Si(111) with a single hydrogen atom chemisorbed on each first-layer silicon atom, etch step (*Si)GeH2Cl + HF(g) → *SiH + GeH2ClF(g) (HF breaking the last Ge-Si back bond), supercell cross-section 1.15 nm²
functional: r²SCAN+rVV10
remark: this method missed its lab check on barriers
energy barrier from the adsorbed reactants to the transition state: 2.01 eV
relative TS energy (separated reactants = 0): 1.69 eV
reverse activation energy relative to the adsorbed products: 1.91 eV

amorphous SiO2 with 4.1 OH per nm², carrying the product of O-H* + Mo(cht)(CO)3 → O-Mo(CO)3(cht·H)*, reaction Mo(CO)3(cht·H)* + H2 → Mo(CO)2(cht·H)(H2)* + CO, simulation cell cross-section 1.45 nm²
functional: optB88-vdW//r²SCAN+rVV10
remark: not checked against measurements; from a constrained structure, not a true saddle; one patch of a glass that a learned potential made; the slab has a lower form
E_a from the adsorbed state: 1.21 eV
E_TS − E(separated reactants): 1.02 eV